{"compound": "LiTaO3 (space group R3c), 180° domain boundary on (11-20)", "system": "Y domain wall, εxx = εyy = -1% with z along the polar axis", "method": "GGA-PBEsol", "wall width 2ξ of a tanh profile [Å]": 2.8}
{"compound": "180° ferroelectric domain wall on (110) in tetragonal BaTiO3", "system": "εxx = εyy = -3%, polar axis along z", "method": "r2SCAN+rVV10", "remark": "this method missed its lab check", "wall width 2ξ of a tanh profile [Å]": 3.0}